In6AlSb7 (space group No. 146), -1.2% (0001) biaxial strain / PET-OMat-S (machine-learned potential) / ΔE vs. the undeformed cell 2.687 meV per atom / average in-plane normal stress (+ tensile, − compressive) -1.016 GPa
Sn3Ge3N8 (space group R-3m) / SevenNet-0 (machine-learned potential) / B0 172 GPa
Ba2CaTeO6 (space group No. 87) / LDA / calculated band gap Eg 2.69 eV
SnSi2C3 (space group P3m1), -2% biaxial strain in the (0001) plane / PBEsol0 / calculated band gap Eg 1.53 eV